Calculated properties

r²SCAN predicts that ZnCN2 (space group R-3m) has a formation energy per atom of -0.1 eV per atom.

r²SCAN predicts that LuYCo4 (space group #216) has a formation energy per atom of -0.1 eV per atom.

r2SCAN+U gives TbCuO3 (space group Pnma) a formation energy per atom of -2.3 eV per atom.

r²SCAN predicts that Pd2PtAl6 (space group #123) has a formation energy per atom of -0.7 eV per atom.

r²SCAN predicts that Y3Ga2Ge2 (space group Immm) has a formation energy per atom of -0.9 eV per atom.

r2SCAN+rVV10 gives silver niobate (space group #161) a formation energy per atom of -2.1 eV per atom.

r2SCAN+rVV10 gives germanium diselenide (space group #137) a formation energy per atom of -0.3 eV per atom. When GeSe2 (phase not stated) is measured, the formation enthalpy is -93.2 kJ/mol (298.15 K).

r²SCAN predicts that C36 MgZn2 (space group P63/mmc) has a formation energy per atom of -0.2 eV per atom. Experiment gives MgZn2 (ε) a formation enthalpy of -32.7 kJ/mol.